Crystal & System & Theory & Remark & Energy of formation [eV per atom] \\
\hline
NbSe2 & sheet & MACE-MPA-0 (machine-learned potential) & doubtful: it includes the strain energy of another functional's geometry & -0.9 \\